At the harmonic transition-state theory on r2SCAN+rVV10//rev-vdW-DF2 level, the reaction NiCp(NO)* → Ni(cyclo[CCHCHCHCH])(NO)* + H* on Ni/Si-terminated NiSi(111) (remark: the same calculation in rev-vdW-DF2 missed its lab check on barriers) shows a log10 of the forward rate constant in s⁻¹ (200 °C) of -3.2, a log10 of the forward rate constant in s⁻¹ (300 °C) of -0.4, a log10 of the forward rate constant in s⁻¹ (400 °C) of 1.6, a log10 of the backward rate constant in s⁻¹ (300 °C, per site at unit coverages) of -2.9 and a log10 of the reaction probability per collision from the gas (300 °C) of 0.0.

At the harmonic transition-state theory on RPBE//rev-vdW-DF2 level, the reaction AlH3(N(CH3)3)* → AlH3* + N(CH3)3* on Al-terminated θ-CuAl2(001) precovered with 21.9 Cu per nm² (surface cell area 1.46 nm²) (remark: the surface itself rearranges; the layer rearranges into a lower form than its reference; an adsorbed state may be short-lived; it may split as it lands; the layer has a lower arrangement that the search missed; the barrier may be far too high, as the path may not begin at the reactant's lowest pose; counts from the reactant's rearranged layer; the top may be too high, as its layer is in a higher form than the reactant's; the layer is metastable; may be too fast, as any rise to the separated fragments isn't counted) shows a log10 of the forward rate constant in s⁻¹ (200 °C) of -3.1, a log10 of the forward rate constant in s⁻¹ (300 °C) of -0.1 and a log10 of the forward rate constant in s⁻¹ (400 °C) of 2.0.

According to harmonic transition-state theory on optB88-vdW//rev-vdW-DF2, the reaction MoCl4* → MoCl3* + Cl* on Mo(110) precovered with 10.7 H per nm² (1.12 nm² cell) (remark: the same calculation in rev-vdW-DF2 missed its lab check on clean surfaces' barriers; it may split as it lands; may be too fast, as any rise to the separated fragments isn't counted) has a log10 of the forward rate constant in s⁻¹ (200 °C) of 9.6, a log10 of the forward rate constant in s⁻¹ (300 °C) of 10.1 and a log10 of the forward rate constant in s⁻¹ (400 °C) of 10.5.

According to harmonic transition-state theory on r2SCAN+rVV10//rev-vdW-DF2, scission of surface-bound W(C2H5)F4 into surface-bound WF4 and C2H5 on W(110) (remark: the same calculation in rev-vdW-DF2 missed its lab check on barriers) has a log10 of the forward rate constant in s⁻¹ (200 °C) of 10.3, a log10 of the forward rate constant in s⁻¹ (300 °C) of 10.7, a log10 of the forward rate constant in s⁻¹ (400 °C) of 10.9 and a log10 of the backward rate constant in s⁻¹ (300 °C, per site at unit coverages) of 2.9.

According to harmonic transition-state theory on RPBE//rev-vdW-DF2, the reaction between adsorbed CH and one oxygen adatom giving adsorbed OH and a carbon adatom on the (0001) face of ruthenium has a log10 of the forward rate constant in s⁻¹ (200 °C, per site at unit coverages) of -5.8, a log10 of the forward rate constant in s⁻¹ (300 °C, per site at unit coverages) of -2.4, a log10 of the forward rate constant in s⁻¹ (400 °C, per site at unit coverages) of 0.0 and a log10 of the backward rate constant in s⁻¹ (300 °C, per site at unit coverages) of 4.2.

At the harmonic transition-state theory on rev-vdW-DF2 level, the splitting of surface-bound HCl into adsorbed chlorine and hydrogen atoms on Al/Ir-terminated IrAl(110) (remark: this method missed its lab check on barriers; the saddle is mainly another motion than the bond's breaking) shows a log10 of the forward rate constant in s⁻¹ (200 °C) of 11.6, a log10 of the forward rate constant in s⁻¹ (300 °C) of 11.7, a log10 of the forward rate constant in s⁻¹ (400 °C) of 11.8, a log10 of the backward rate constant in s⁻¹ (300 °C, per site at unit coverages) of 0.3 and a log10 of the reaction probability per collision from the gas (300 °C) of -0.3.

At the harmonic transition-state theory on r2SCAN+rVV10//rev-vdW-DF2 level, the reaction SiHI2* → SiHI* + I* on Si-terminated tetragonal MoSi2(112) (remark: the same calculation in rev-vdW-DF2 missed its lab check on barriers) shows a log10 of the forward rate constant in s⁻¹ (200 °C) of 11.4, a log10 of the forward rate constant in s⁻¹ (300 °C) of 11.5, a log10 of the forward rate constant in s⁻¹ (400 °C) of 11.7 and a log10 of the backward rate constant in s⁻¹ (300 °C, per site at unit coverages) of 6.6.

According to harmonic transition-state theory on RPBE//rev-vdW-DF2, the reaction CHCHNH2* → CHCHNH* + H* on Al/Ni-terminated NiAl(110) has a log10 of the forward rate constant in s⁻¹ (200 °C) of 9.2, a log10 of the forward rate constant in s⁻¹ (300 °C) of 10.0, a log10 of the forward rate constant in s⁻¹ (400 °C) of 10.5 and a log10 of the backward rate constant in s⁻¹ (300 °C, per site at unit coverages) of 5.3.

At the harmonic transition-state theory on rev-vdW-DF2 level, the surface reaction TiF3* → TiF2* + F* on the Al-terminated γ-TiAl(110) surface (remark: this method missed its lab check on barriers) shows a log10 of the forward rate constant in s⁻¹ (200 °C) of 5.5, a log10 of the forward rate constant in s⁻¹ (300 °C) of 6.9, a log10 of the forward rate constant in s⁻¹ (400 °C) of 7.8 and a log10 of the backward rate constant in s⁻¹ (300 °C, per site at unit coverages) of 10.6.

At the harmonic transition-state theory on rev-vdW-DF2 level, the reaction Ti(Cp)* → Ti* + (Cp)* on Si-terminated TiSi(210) (axes b < c < a) (remark: this method missed its lab check on barriers; DFT didn't follow the whole path) shows a log10 of the forward rate constant in s⁻¹ (200 °C) of -7.0, a log10 of the forward rate constant in s⁻¹ (300 °C) of -3.5, a log10 of the forward rate constant in s⁻¹ (400 °C) of -1.0 and a log10 of the backward rate constant in s⁻¹ (300 °C, per site at unit coverages) of 9.9.

According to harmonic transition-state theory on r2SCAN+rVV10//rev-vdW-DF2, the reaction cyclo[CH(SiH)CHCHCHCH]* → cyclo[CH(Si)CHCHCHCH]* + H* on Co/Si-terminated CoSi2(110) (remark: the same calculation in rev-vdW-DF2 missed its lab check on barriers; the saddle has no imaginary mode on a rigid slab) has a log10 of the forward rate constant in s⁻¹ (200 °C) of 9.0, a log10 of the forward rate constant in s⁻¹ (300 °C) of 9.9, a log10 of the forward rate constant in s⁻¹ (400 °C) of 10.6 and a log10 of the backward rate constant in s⁻¹ (300 °C, per site at unit coverages) of 7.4.

According to harmonic transition-state theory on optB88-vdW//rev-vdW-DF2, the surface reaction Ti(C2H4)Cl3_ads → TiCl3_ads + C2H4_ads on Al3Ti(110), Al termination (remark: the same calculation in rev-vdW-DF2 missed its lab check on barriers) has a log10 of the forward rate constant in s⁻¹ (200 °C) of 7.4, a log10 of the forward rate constant in s⁻¹ (300 °C) of 8.5, a log10 of the forward rate constant in s⁻¹ (400 °C) of 9.2 and a log10 of the backward rate constant in s⁻¹ (300 °C, per site at unit coverages) of 12.0.